When an ordered PbS<sub>0.2</sub>Se<sub>0.4</sub>Te<sub>0.4</sub>(11-20) slab (space group R3m, #160) (8.8 Å thin film) is calculated with vdW-DF-C09, the conduction band minimum below the vacuum level is 3.77 eV.